Calculated properties

crystal, space group, theory, states at the Fermi level per eV per atom of its element (La 5d), states at the Fermi level per eV per atom of its element (La 4f), states at the Fermi level per eV per atom of its element (Au 5d), states at the Fermi level per eV per atom of its element (Zn 3d)
La2Au3Zn6, P-62m, DFT-r2SCAN, 0.98, 0.11, 0.063, 0.007